First-principles data

We ran r²SCAN on Rh4SbZn3 in I4/mmm, #139 and found that its ΔHf is -0.51 eV per atom.